## amorphous In-Ga-Zn oxide (In:Ga:Zn = 1:2:1), Ga atom (bonded to 5 O; 3.68 Å from the defect) at an O vacancy (charge 0; the missing O was bonded to 2 Ga and 1 Zn; nearest metals Zn at 1.6 Å, Ga at 1.7 Å, Ga at 2.3 Å, Ga at 2.8 Å and Zn at 3.7 Å)
HSE06 on r²SCAN geometries results
remark: such values missed their lab check; a learned potential made the glass
nuclear quadrupole coupling constant C_Q of ⁷¹Ga: -11.9 MHz